DFT results

Task: estimate the PBEsol+SOC result for NpRh2Ge2 in I4/mmm (+3% uniaxial deformation along [001]).
Answer: magnetic moment 0.7 Bohr magnetons per atom